First-principles data

| compound | symmetry | theory | long-wavelength index of refraction | high-frequency relative permittivity | refractive index at 589 nm | birefringence in the long-wavelength limit | birefringence value (Δn) at λ = 589 nm | absorption threshold for vertical transitions at α = 1 μm⁻¹ [eV] |
|---|---|---|---|---|---|---|---|---|
| MoS2Cl3 | P21/c | r2SCAN+U+rVV10 shifted to the HSE06 gap | 2.48 | 6.13 | 2.77 | 0.139 | 0.244 | 2.37 |